## Ca₃Pd₂Au (110) (P4/mmm, no. 123), 4.9 Å film
r2SCAN+SOC results
calculated E_gap: 0.00 eV

## Pt₂Al (I4/mmm, no. 139), neutral V_Al, 27-atom cell, Al-rich
hybrid DFT (HSE06) results
remark: doubtful: it includes the strain energy of another functional's geometry
E_form: 3.02 eV

## rock-salt magnesium monoxide, Ga_Mg, 3.7% Ga
DFT (r2SCAN) results
remark: doubtful
net μ_spin per cell: 1 μB
highest spin magnetic moment among all atomic sites: 0.409 μB

## Ba2Cu4SnGe3 (C222)
DFT (PBEsol) results
DOS within ~0.4 eV of EF: 0.500 states/eV per atom